Calculated properties

With r²SCAN+rVV10, we obtain for EtOH adsorbed on bare β-Si3N4(10-10) (not dissociated, surface concentration 0.76E14 cm-2) (remark: a bond of the surface opens) a shortest bond from adsorbate O to surface Si of 1.80 Å, a largest change in C-O bond length on adsorption of 0.082 Å, a largest change in C-C bond length on adsorption of -0.011 Å and a largest change in O-H bond length on adsorption of 0.010 Å.